Computed values

DFT (r2SCAN) run on TiGeO4 in Cmmm finished: calculated lowest direct band-gap energy E_dir = 1.689 eV
DD-r2SCANH run on Pd3Cs2Se4 in #69 finished: calculated energy gap = 2.1 eV